Calculated properties

tetragonal Rb2ZnGeTe4 (I-42m) by PET-OMAD-S (machine-learned potential) (remark: without LO-TO splitting) -> highest optical phonon frequency at Γ 227 cm^-1